First-principles data

AMSET without the carriers' screening of phonons (r2SCAN's bands fitted to HSE06's, with spin-orbit coupling) predicts that HgCd$_{4}$Te$_{5}$ in R3m has a Fröhlich scattering fraction for holes in the impurity-free crystal at 600 K of 93 %, a p-type power factor anisotropy at 600 K (AMSET, best-axis peak over worst-axis value at the same doping) of 1.8, a p-type PF_max (AMSET, best axis, 600 K) of 6.4 μW/(cm K²), a σ (p = 10¹⁹ cm⁻³, 600 K, AMSET) of 32 S/cm and a hole mobility at p = 10¹⁹ cm⁻³ and 600 K (AMSET) of 20 cm² V⁻¹ s⁻¹.
AMSET without the carriers' screening of phonons (r2SCAN's bands fitted to HSE06's, with spin-orbit coupling) predicts that Cu$_{2}$InGaSeS$_{3}$ in P1 has a Fröhlich scattering fraction for holes in the impurity-free crystal at 600 K of 95 %, a p-type power factor anisotropy at 600 K (AMSET, best-axis peak over worst-axis value at the same doping) of 1.0, a p-type PF_max (AMSET, best axis, 600 K) of 28.7 μW/(cm K²), a σ (p = 10¹⁹ cm⁻³, 600 K, AMSET) of 25 S/cm and a hole mobility at p = 10¹⁹ cm⁻³ and 600 K (AMSET) of 16 cm² V⁻¹ s⁻¹.
AMSET without the carriers' screening of phonons (r2SCAN's bands fitted to HSE06's, with spin-orbit coupling) predicts that Rb2HgSnTe4 in I-42m, No. 121 has a Fröhlich scattering fraction for holes in the impurity-free crystal at 600 K of 98 %, a p-type power factor anisotropy at 600 K (AMSET, best-axis peak over worst-axis value at the same doping) of 1.7, a p-type PF_max (AMSET, best axis, 600 K) of 7.6 μW/(cm K²), a σ (p = 10¹⁹ cm⁻³, 600 K, AMSET) of 8 S/cm and a hole mobility at p = 10¹⁹ cm⁻³ and 600 K (AMSET) of 5 cm² V⁻¹ s⁻¹.
AMSET without the carriers' screening of phonons (r2SCAN's bands fitted to HSE06's, with spin-orbit coupling) gives AlS in P6$_{3}$/mmc a Fröhlich scattering fraction for holes in the impurity-free crystal at 600 K of 67 %, a p-type power factor anisotropy at 600 K (AMSET, best-axis peak over worst-axis value at the same doping) of 5.0, a p-type PF_max (AMSET, best axis, 600 K) of 16.3 μW/(cm K²), a σ (p = 10¹⁹ cm⁻³, 600 K, AMSET) of 15 S/cm and a hole mobility at p = 10¹⁹ cm⁻³ and 600 K (AMSET) of 9 cm² V⁻¹ s⁻¹.